Computed values

1. LaRuIrP$_2$ [P4/nmm]: DFT-r2SCAN density of states within about 0.2 eV of the Fermi level 0.314 states/eV per atom
2. ScCoGa3 [Pm-3m], neutral Co vacancy, 30-atom cell: DFT-HSE06 density of states within about 0.4 eV of the Fermi level 0.337 states/eV per atom
3. TiMo2S5Se, sheet: rMS-RPBEl calculated widest gap near the Fermi level 1.033 eV, calculated gap between filled and empty levels 0.219 eV
4. (110)-oriented La$_2$PdGa surface [P4/mmm], 7.7 Å thin film: r²SCAN+SOC work function 3.01 eV
5. Ba$_3$CuIn [C2/m], point defect V$_\text{Ba}^{×}$ (4-fold site), 30-atom simulation cell, with respect to the elemental phases: PET-OMAD-S (machine-learned potential) defect formation energy 1.02 eV
6. MnRu$_2$As [Fm$\bar{3}$m]: DFT-PBEsol elastic Debye temperature 439.7 K
7. Y$_2$InN [R$\bar{3}$m], point defect P$_\text{N}$, substituted fraction x = 1/7: DFT-HSE06 substitution energy 0.59 eV
8. Ta5Te2, sheet: DFT-PBEsol work function 3.79 eV
9. InGa$_2$Te$_3$, point defect Ga$_\text{Te}^{×}$ (site 6 of 6) in a sheet, 36-atom simulation cell, with respect to the elemental phases: DFT-PBEsol defect formation energy 2.70 eV
10. (010)-oriented WIrO$_4$ surface [Cmmm], 13.4 Å thin film: DFT-r2SCAN density of states within about 0.2 eV of the Fermi level 0.264 states/eV per atom
11. Ba$_2$Ca$_2$As$_2$O [I4/mmm], point defect V$_\text{As}^{×}$, 35-atom simulation cell, with respect to the elemental phases: DFT-HSE06 (remark: doubtful: it includes the strain energy of another functional's geometry) defect formation energy 4.19 eV
12. (100)-oriented CaPtAl surface [Pnma], 10.6 Å thin film: DFT-HSE06 work function 4.07 eV
13. Y$_3$FeAl$_3$Sn$_2$ [P$\bar{6}$2m], point defect V$_\text{Al}^{×}$, cell size N$_{atoms}$ = 27: DFT-r2SCAN density of states within about 0.4 eV of the Fermi level 0.480 states/eV per atom
14. Ag$_2$Cu$_3$Al$_8$ [Cmmm], point defect In$_\text{Ag}$, substituted fraction x = 1/4: r²SCAN+D3(BJ)-ATM substitution energy 1.27 eV
15. (100)-oriented Ag$_2$CuInS$_4$ surface [I$\bar{4}$], 14.0 Å thin film: DFT (LDA) (remark: doubtful: it includes the strain energy of another functional's geometry) surface energy 0.60 J/m²
16. ordered La$_2$AsTe$_{0.5}$S$_{0.5}$ [Imma], point defect V$_\text{Te}^{×}$, cell size N$_{atoms}$ = 32: DFT (LDA) density of states within about 0.4 eV of the Fermi level 0.435 states/eV per atom